PBEsol gives C24H14N2O2Te2 in P21/c a calculated band gap of 0.92 eV.

optPBE-vdW gives PtSnSe3 in P1 (P1 order) (remark: doubtful: it includes the strain energy of another functional's geometry) an energy of formation of -0.18 eV per atom.

WC predicts that MnNbZn6 in P4/mmm has a net moment of 0.27 μB per atom.

r2SCAN+rVV10 gives S₄Sn₂Te₂Zr in P3̄m1 (-2.25% uniaxial strain along [11-20]) a mean transverse strain of 0.642 %.

PBEsol+DMFT gives CrPtGa in P3m1 a calculated band gap of 0.00 eV.

PET-OMat-S (machine-learned potential) gives MoRh₃Ti₄ in P4/mmm an energy of formation of -0.63 eV per atom.

PBEsol gives AuIn₃Sr in I4mm a calculated band gap of 0.00 eV.

HSE06 gives Al₃Cu₂Ni₂ in I4mm (+2.4% biaxial strain in the (001) plane) a density of states within about 0.2 eV of the Fermi level of 0.248 states/eV per atom, an energy relative to the unstrained cell of 4.730 meV/atom and a mean in-plane stress, positive in tension of 2.535 GPa.